Q: What does DFT-r2SCAN give for rhombohedral Ba₂EuO₆Ta(011̄2) (No. 148) (outermost layer 2 O, subsurface EuTa and, on the other side, outermost layer O, subsurface 2 Ba)?
A: The surface energy averaged over both terminations is 1.02 J/m² and the average tensile surface stress (τ11 + τ22)/2 is 1.2 N/m.

Q: What does r2SCAN+rVV10 give for a neutral bismuth monovacancy (V_Bi) in monoclinic BiSb₇Te₁₂ (No. 12) (Bi-rich)?
A: The formation enthalpy is 0.87 eV.

Q: What does r2SCAN+rVV10 give for the (100) surface of C40H26K2O8 (C2/c) (ending in half a plane of KH over O, from the bulk band edges)?
A: The VBM depth below vacuum is 4.43 eV.

Task: estimate the r2SCAN+rVV10 with HSE06 band edges result for Pm on Cd's site in CdAlSbS (R3m) (remark: 4f levels left out).
Answer: (+1/0) level relative to the valence band maximum 1.02 eV and donor ionization energy (+1/0) 0.02 eV

Task: estimate the DFT-r2SCAN result for monoclinic LaO₄Ta(111̄) (No. 15) (outermost layer O, subsurface La, from the bulk band edges).
Answer: CBM depth below vacuum 0.86 eV

Q: What does r2SCAN+rVV10 with HSE06 band edges give for a native sulfur interstitial (Sᵢ) in δ-GeS₂ (remark: further charges may be stable)?
A: The photoluminescence linewidth at 300 K for recombination of a conduction-band electron with the defect in charge state +1 is 0.27 eV.

Task: estimate the DFT-r2SCAN result for the (100) surface of HgP2 (Pna21) (ending in Hg over P).
Answer: surface energy per unit area 0.38 J/m²

Q: What does DFT-HSE06 give for monoclinic Ag₂CdSe₂SiTe₂(100) (No. 5) (outermost layer a half layer of Ag, subsurface Te, from the bulk band edges)?
A: The CBM depth below vacuum is 3.92 eV.